DFT (PBEsol) run on Zr2RuZn in #123 finished: c33 = 180.2 GPa, c44 = 56.72 GPa, polycrystalline Poisson's ratio ν (Hill average) = 0.334, polycrystalline longitudinal sound velocity = 5.180 km s⁻¹, polycrystalline shear wave velocity = 2.585 km s⁻¹, Debye characteristic temperature from elastic data = 333.2 K